Computed values

With ωB97X-D3(BJ), we obtain for gaseous PH2(SH) (name: (sulfanyl)phosphine) a net atomic charge of phosphorus in the Hirshfeld scheme of 0.05 e, a Hirshfeld charge per terminal H on the central P atom of 0.00 e and a Hirshfeld (stockholder) charge of the sulphanyl (SH) ligand of -0.05 e.

Calculations on gaseous PO2 (name: phosphorus dioxide) with ωB97X-D3(BJ) yield a net atomic charge of phosphorus in the Hirshfeld scheme of 0.56 e, a Hirshfeld charge per O atom of -0.28 e, a Hirshfeld ρs(P) of 0.55 and a Hirshfeld atomic spin population of each O of 0.23.

Calculations on gaseous POI2⁺ (singlet, cation of: diiodooxophosphorus) with ωB97X-D3(BJ) yield a net atomic charge of phosphorus in the Hirshfeld scheme of 0.47 e, a net atomic charge of oxygen in the Hirshfeld scheme of -0.21 e and a Hirshfeld charge per I atom of 0.37 e.

With ωB97X-D3(BJ), we obtain for gaseous P(OEt)3⁺ (doublet, cation of: triethoxyphosphine) a net atomic charge of phosphorus in the Hirshfeld scheme of 0.56 e, a Hirshfeld charge on each ethoxo ligand of 0.15 e, a Hirshfeld ρs(P) of 0.57 and a Hirshfeld spin population on each ethoxo ligand of 0.14.

With ωB97X-D3(BJ), we obtain for gaseous PI⁻ (doublet, anion of: phosphorus monoiodide) a net atomic charge of phosphorus in the Hirshfeld scheme of -0.63 e, a net atomic charge of iodine in the Hirshfeld scheme of -0.37 e, a Hirshfeld ρs(P) of 0.90 and a Hirshfeld ρs(I) of 0.10.

With ωB97X-D3(BJ), we obtain for gaseous PH2(NHtBu) (name: (tert-butylamino)phosphine) a net atomic charge of phosphorus in the Hirshfeld scheme of 0.08 e, a Hirshfeld charge per terminal H on the central P atom of -0.03 e and a Hirshfeld charge on the tert-butylamido ligand of -0.03 e.

Calculations on gaseous P(O)H2⁺ (singlet, cation of: dihydridooxophosphorus) with ωB97X-D3(BJ) yield a net atomic charge of phosphorus in the Hirshfeld scheme of 0.85 e, a net atomic charge of oxygen in the Hirshfeld scheme of -0.13 e and a Hirshfeld charge per H atom of 0.14 e.

With ωB97X-D3(BJ), we obtain for gaseous PCl2(SH) (name: dichloro(sulfanyl)phosphine) a net atomic charge of phosphorus in the Hirshfeld scheme of 0.18 e, a lowest Cl Hirshfeld atomic charge of -0.10 e, a highest q_Hirshfeld among the Cl atoms of -0.08 e and a Hirshfeld (stockholder) charge of the sulphanyl (SH) ligand of 0.00 e.

Calculations on gaseous PMe2(NHMe) (name: dimethyl(methylamino)phosphine) with ωB97X-D3(BJ) yield a net atomic charge of phosphorus in the Hirshfeld scheme of 0.13 e, a charge per CH3 ligand (Hirshfeld) of -0.04 e and a Hirshfeld charge on the methylamido ligand of -0.05 e.

With ωB97X-D3(BJ), we obtain for gaseous POF2⁺ (singlet, cation of: difluorooxophosphorus) a net atomic charge of phosphorus in the Hirshfeld scheme of 0.99 e, a net atomic charge of oxygen in the Hirshfeld scheme of -0.13 e and a Hirshfeld charge per F atom of 0.07 e.

With ωB97X-D3(BJ), we obtain for gaseous P(CF3)2⁻ (singlet, anion of: bis(trifluoromethyl)phosphorus) a net atomic charge of phosphorus in the Hirshfeld scheme of -0.37 e and a Hirshfeld charge on each trifluoromethyl ligand of -0.32 e.

With ωB97X-D3(BJ), we obtain for gaseous P(O)H (name: hydridooxophosphorus) a net atomic charge of phosphorus in the Hirshfeld scheme of 0.35 e, a net atomic charge of oxygen in the Hirshfeld scheme of -0.32 e and a net atomic charge of hydrogen in the Hirshfeld scheme of -0.03 e.

Calculations on gaseous POI⁺ (doublet, cation of: iodooxophosphorus) with ωB97X-D3(BJ) yield a net atomic charge of phosphorus in the Hirshfeld scheme of 0.68 e, a net atomic charge of oxygen in the Hirshfeld scheme of -0.17 e, a net atomic charge of iodine in the Hirshfeld scheme of 0.50 e, a Hirshfeld ρs(P) of 0.00, a Hirshfeld ρs(O) of 0.00 and a Hirshfeld ρs(I) of 0.99.

Calculations on gaseous PO2I (name: iododioxophosphorus) with ωB97X-D3(BJ) yield a net atomic charge of phosphorus in the Hirshfeld scheme of 0.52 e, a Hirshfeld charge per O atom of -0.32 e and a net atomic charge of iodine in the Hirshfeld scheme of 0.12 e.

With ωB97X-D3(BJ), we obtain for gaseous PI⁺ (doublet, cation of: phosphorus monoiodide) a net atomic charge of phosphorus in the Hirshfeld scheme of 0.51 e, a net atomic charge of iodine in the Hirshfeld scheme of 0.49 e, a Hirshfeld ρs(P) of 0.82 and a Hirshfeld ρs(I) of 0.18.

With ωB97X-D3(BJ), we obtain for gaseous PF2Cl⁺ (doublet, cation of: chlorodifluorophosphine) a net atomic charge of phosphorus in the Hirshfeld scheme of 0.72 e, a Hirshfeld charge per F atom of 0.01 e, a net atomic charge of chlorine in the Hirshfeld scheme of 0.26 e, a Hirshfeld ρs(P) of 0.62, a Hirshfeld atomic spin population of each F of 0.09 and a Hirshfeld ρs(Cl) of 0.20.

Calculations on gaseous PH2(NMe2) (name: (dimethylamino)phosphine) with ωB97X-D3(BJ) yield a net atomic charge of phosphorus in the Hirshfeld scheme of 0.10 e, a lowest Hirshfeld charge of any monatomic H ligand on the P centre of -0.03 e, a Hirshfeld charge of the most positive terminal H attached to the central P of -0.01 e and a Hirshfeld charge on the NMe2 ligand of -0.07 e.

With ωB97X-D3(BJ), we obtain for gaseous PCl2(NHtBu) (name: (tert-butylamino)dichlorophosphine) a net atomic charge of phosphorus in the Hirshfeld scheme of 0.23 e, a lowest Cl Hirshfeld atomic charge of -0.16 e, a highest q_Hirshfeld among the Cl atoms of -0.10 e and a Hirshfeld charge on the tert-butylamido ligand of 0.04 e.

With ωB97X-D3(BJ), we obtain for gaseous PCl5⁺ (doublet, in loosely held pieces, cation of: phosphorus pentachloride) a net atomic charge of phosphorus in the Hirshfeld scheme of 0.40 e, a lowest Cl Hirshfeld atomic charge of 0.03 e, a highest q_Hirshfeld among the Cl atoms of 0.14 e, a Hirshfeld ρs(P) of 0.00, a lowest Hirshfeld spin population among the chlorine atoms of 0.00 and a most positive spin population of an individual chlorine atom from Hirshfeld analysis of 1.

With ωB97X-D3(BJ), we obtain for gaseous POF3⁻ (doublet, anion of: phosphoryl fluoride) a net atomic charge of phosphorus in the Hirshfeld scheme of 0.26 e, a net atomic charge of oxygen in the Hirshfeld scheme of -0.50 e, a lowest F Hirshfeld atomic charge of -0.28 e, a highest q_Hirshfeld among the F atoms of -0.20 e, a Hirshfeld ρs(P) of 0.57 and a Hirshfeld ρs(O) of 0.09.

With ωB97X-D3(BJ), we obtain for gaseous PCl2(OSiMe3) (name: dichloro(trimethylsiloxy)phosphine) a net atomic charge of phosphorus in the Hirshfeld scheme of 0.28 e, a Hirshfeld charge per Cl atom of -0.11 e and a Hirshfeld charge on the trimethylsiloxo ligand of -0.07 e.

Calculations on gaseous PH(NHMe)2⁺ (doublet, cation of: bis(methylamino)phosphine) with ωB97X-D3(BJ) yield a net atomic charge of phosphorus in the Hirshfeld scheme of 0.46 e, a partial charge (Hirshfeld) of the lone H on central P of 0.06 e, a least positive Hirshfeld charge on one methylamido ligand of 0.20 e, a most positive Hirshfeld charge on one methylamido ligand of 0.28 e, a Hirshfeld ρs(P) of 0.53 and a Hirshfeld spin population on the terminal H atom bonded to the central P of 0.08.

Calculations on gaseous PHBr (name: bromohydridophosphorus) with ωB97X-D3(BJ) yield a net atomic charge of phosphorus in the Hirshfeld scheme of 0.08 e, a net atomic charge of hydrogen in the Hirshfeld scheme of -0.01 e, a net atomic charge of bromine in the Hirshfeld scheme of -0.07 e, a Hirshfeld ρs(P) of 0.83, a Hirshfeld ρs(H) of 0.03 and a Hirshfeld ρs(Br) of 0.14.

With ωB97X-D3(BJ), we obtain for gaseous PMe2(OtBu)⁺ (doublet, cation of: (tert-butoxy)dimethylphosphine) a net atomic charge of phosphorus in the Hirshfeld scheme of 0.49 e, a charge per CH3 ligand (Hirshfeld) of 0.16 e, a Hirshfeld charge on the tert-butoxide ligand of 0.20 e, a Hirshfeld ρs(P) of 0.63, an unpaired spin population on each methyl ligand from Hirshfeld analysis of 0.09 and a Hirshfeld spin population on the tert-butoxide ligand of 0.17.

Calculations on gaseous PMe2(iPr)⁺ (doublet, cation of: isopropyldimethylphosphine) with ωB97X-D3(BJ) yield a net atomic charge of phosphorus in the Hirshfeld scheme of 0.46 e, a charge per CH3 ligand (Hirshfeld) of 0.16 e, a q_Hirshfeld(iPr) of 0.23 e, a Hirshfeld ρs(P) of 0.72, an unpaired spin population on each methyl ligand from Hirshfeld analysis of 0.09 and a Hirshfeld spin population on the isopropyl ligand of 0.10.

With ωB97X-D3(BJ), we obtain for gaseous PH(NH2) (name: amidohydridophosphorus) (remark: a structure keeps a stray imaginary mode) a net atomic charge of phosphorus in the Hirshfeld scheme of 0.01 e, a partial charge (Hirshfeld) of the lone H on central P of -0.02 e, a Hirshfeld group charge q(NH2) of the amido ligand of 0.01 e, a Hirshfeld ρs(P) of 0.76, a Hirshfeld spin population on the terminal H atom bonded to the central P of 0.03 and a Hirshfeld spin population of the amido group of 0.21.

With ωB97X-D3(BJ), we obtain for gaseous P(SiH3)2⁺ (singlet, rearranged, cation of: bis(silyl)phosphorus) a net atomic charge of phosphorus in the Hirshfeld scheme of 0.06 e.

With ωB97X-D3(BJ), we obtain for gaseous P(NCO)3⁻ (doublet, anion of: tris(isocyanato)phosphine) a net atomic charge of phosphorus in the Hirshfeld scheme of 0.25 e, a least positive Hirshfeld charge on one isocyanato ligand of -0.48 e, a most positive Hirshfeld charge on one isocyanato ligand of -0.29 e, a Hirshfeld ρs(P) of 0.04, a lowest Hirshfeld spin population on one isocyanato ligand of 0.00 and a highest Hirshfeld spin population on one isocyanato ligand of 0.48.

Calculations on gaseous P(OEt)2⁻ (singlet, anion of: diethoxophosphorus) with ωB97X-D3(BJ) yield a net atomic charge of phosphorus in the Hirshfeld scheme of -0.31 e, a least positive Hirshfeld charge on one ethoxo ligand of -0.36 e and a most positive Hirshfeld charge on one ethoxo ligand of -0.33 e.

Calculations on gaseous PCl2(SH)⁻ (doublet, anion of: dichloro(sulfanyl)phosphine) with ωB97X-D3(BJ) yield a net atomic charge of phosphorus in the Hirshfeld scheme of 0.01 e, a lowest Cl Hirshfeld atomic charge of -0.51 e, a highest q_Hirshfeld among the Cl atoms of -0.37 e, a Hirshfeld (stockholder) charge of the sulphanyl (SH) ligand of -0.14 e, a Hirshfeld ρs(P) of 0.75 and a lowest Hirshfeld spin population among the chlorine atoms of 0.04.

Calculations on gaseous PHEt⁻ (singlet, anion of: ethylhydridophosphorus) with ωB97X-D3(BJ) yield a net atomic charge of phosphorus in the Hirshfeld scheme of -0.59 e, a partial charge (Hirshfeld) of the lone H on central P of -0.09 e and a Hirshfeld charge of the ethyl ligand of -0.32 e.

With ωB97X-D3(BJ), we obtain for gaseous P(SiH3)3 (name: tris(silyl)phosphine) a net atomic charge of phosphorus in the Hirshfeld scheme of -0.15 e and a Hirshfeld charge on each silyl ligand of 0.05 e.